DFT results

DFT-r2SCAN predicts that a Zn atom (bonded to 4 O; 3.54 Å from the defect) at an O vacancy (charge +2; the missing O was bonded to 1 Ga and 3 Zn; nearest metals Zn at 2.1 Å, Zn at 2.1 Å, Ga at 2.1 Å, Zn at 2.3 Å and Ga at 3.1 Å) in amorphous form of InGaZnO₄ (remark: such values missed their lab check; a learned potential made the glass; the sign means little, as η is near 1) has a C_Q(⁶⁷Zn) of 14.4 MHz and an electric-field-gradient (EFG) asymmetry η of 0.96.